Simulation summary

[PBEsol] Sr2Ir2GaSn intermetallic (No. 99): formation energy = -0.49 eV/atom
[HSE06] rubidium potassium sodium arsenide RbK3Na2As2 (No. 156): volume = 33.6 Å³/atom
[r2SCAN+rVV10] Sc3BiSeTe5 (No. 8), ε_biax = -2% in the (100) plane: lattice constant a = 20.82 Å, lattice constant b = 4.030 Å, lattice constant c = 7.068 Å, density = 5.975 g/cm³, mean distance to the nearest neighbour = 2.856 Å, shortest distance from Se to its first shell of neighbours = 2.846 Å
[PBEsol] LaAu4 (I4/mmm) (remark: without LO-TO splitting): highest zone-center phonon = 176 cm-1
[r2SCANh] Ca4Si2SeS7 (No. 6) (remark: doubtful: it includes the strain energy of another functional's geometry): energy of mixing from Ca2SiS4 and Ca2SiSe4 in the Ama2 structure = 13.21 meV/atom
[r2SCAN+D3(BJ)] zinc thallium fluoride ZnTlF6 (No. 2): volume = 13.6 Å³/atom
[r2SCAN] silver gold telluride AgAuTe2 (No. 156): resistivity from phonons at 300 K (in the basal plane) = 54.30 μΩ cm, resistivity from phonons at 300 K (along c) = 69.31 μΩ cm, electron-phonon coupling constant λ = 1.004, electrons' mean free path at 300 K = 2.619 nm
[MACE-MPA-0 (machine-learned potential)] Sc2Ge2Se7 (No. 12): bulk modulus = 39 GPa